Computed values

Calculations on GaN (P63mc) at a doping level of 2.7×10²¹ cm⁻³ (6.25% substitution of Ga by Zr) (neutral dopants in a periodic supercell, undoped r2SCAN lattice parameters, without SOC) with TASK on r²SCAN geometries (remark: not checked against measurements; dopant states pin the Fermi level, so the carrier count is an estimate) yield a mean energy of the lowest Zr d resonance in the majority spin channel of the conduction band relative to the VBM of 4.55 eV, a minimum energy of the lowest spin-majority Zr d level in the CB, measured from the valence band maximum of 4.41 eV, an E_top(lowest majority-spin Zr d, CB) − E_VBM of 4.65 eV, an occupation of the lowest majority-spin Zr d state in the CB of 35 % and a fraction on Zr of the lowest Zr d level in the majority-spin conduction band of 68 %.